Computed values

At the HSE06 level, the (110) surface of FePd2Au (P4/mmm) (5.9 Å film) (remark: doubtful: the run may have ended in a false, metastable or unconverged electronic or spin state) shows a net magnetic moment of 1.0 μB/atom.
At the r²SCAN+SOC level, a (001)-oriented surface of Ir4 Mn1 (I4/m) (3.8-Å-thick slab) (remark: not the ground state; doubtful) shows a net magnetic moment of 0.7 μB/atom.
At the r2SCAN level, Cu1 Pb1 Sm1 (Cmc2$_{1}$) shows a net magnetic moment of 1.9 μB/atom.
According to PBEsol, a (100)-oriented surface of B2 Fe4 Nb1 (Cmmm) (8.4-Å-thick slab) has a net magnetic moment of 0.5 μB/atom.